Calculated properties

SevenNet-0 (machine-learned potential) predicts that Y3ScAl4 (Im-3m) has a bulk modulus B_0 of 66 GPa.

MACE-MPA-0 (machine-learned potential) predicts that monoclinic CoNiCu2 (P2/m, No. 10) has a bulk modulus B_0 of 170 GPa.